| Formula | Space group | Case | Theory | Remark | Result |
|---|---|---|---|---|---|
| K2GaH5 | P4/mmm | on the lattice of K2AlH5 | PBEsol+D3(BJ) | - | theoretical smallest direct gap 1.440 eV |
| CdPb<sub>4</sub>Te<sub>5</sub> | Immm | - | hybrid DFT (HSE06) | - | theoretical energy gap 0.52 eV |
| Li<sub>3</sub>Sr | Pm-3m | - | SCAN | - | density of states N(E) averaged over approximately E<sub>F</sub> ± 0.4 eV 0.750 states/eV per atom |
| Li<sub>2</sub>Rb<sub>2</sub>GeO<sub>4</sub> | C2/m | in the Rb<sub>2</sub>Li<sub>2</sub>PbO<sub>4</sub> lattice | DFT (LDA) | - | theoretical energy gap 1.70 eV |
| Hf2TiN | P63/mmc | - | HSE12s | - | density of states N(E) averaged over approximately E<sub>F</sub> ± 0.2 eV 0.461 states/eV per atom |
| Fe2Pd4CuPt | Cmmm | - | v2-sregTM | - | net magnetization 0.97 μB per atom |
| PtAgCaGe<sub>2</sub> | I-4m2 | - | DFT (PBEsol) | - | density of states N(E) averaged over approximately E<sub>F</sub> ± 0.2 eV 0.448 states/eV per atom; modulus of rigidity (Hill average) 28.40 GPa; Young's modulus (Voigt–Reuss–Hill average) 77.40 GPa; C11 140.8 GPa; C12 48.76 GPa; C13 81.51 GPa |
| LaPtPb3 | I4mm | - | rev-vdW-DF2 | - | theoretical energy gap 0.00 eV |
| Zn<sub>3</sub>MgSe<sub>4</sub> | Pmm2 | - | mBJ | - | directional harmonic mean hole mass ⟨1/m<sub>h</sub>*⟩⁻¹ 0.473 m0 |
| Ca<sub>2</sub>P | Pnnm | - | GAM | - | E<sub>form</sub> -0.45 eV per atom |
| CaSrSi | F-43m | - | PBEsol on HSE06 bands + SOC | - | electron mobility averaged over all directions at 300 K 87.47 cm²/Vs |
| TiSi<sub>3</sub>C<sub>4</sub> | P3m1 | - | DFT (PBEsol) | without LO-TO splitting | highest phonon wavenumber at q = 0 (without LO–TO splitting) 854 cm⁻¹ |